Compound	Space group	Method	Result
Sn₄MgS₅	R-3m, rhombohedral	MACE-MPA-0 (machine-learned potential)	lowest zone-center optical phonon frequency (negative if imaginary) 34.13 1/cm
Sr₂LaNbO₆	Fm-3m, cubic	PBEsol	lowest zone-center optical phonon frequency (negative if imaginary) -210.7 1/cm; orientationally averaged electronic relative permittivity εr,∞ 4.673; directionally averaged long-wavelength refractive index 2.162; optical birefringence (extraordinary minus ordinary) 0.000
Ta4WMoAg2	Amm2	PET-OMAD-S (machine-learned potential)	lowest zone-center optical phonon frequency (negative if imaginary) 67.76 1/cm
InGaS₃	P6₃/mmc, hexagonal	MACE-MPA-0 (machine-learned potential)	lowest zone-center optical phonon frequency (negative if imaginary) -106.0 1/cm